* ZnHg2MgTe4 in P-4m2, -0.5% axial strain in the [001] direction: PBEsol mean atomic volume 32.4 Å³ per atom
* Zn3MnO4 in Pmmm: HISS mean atomic volume 9.9 Å³ per atom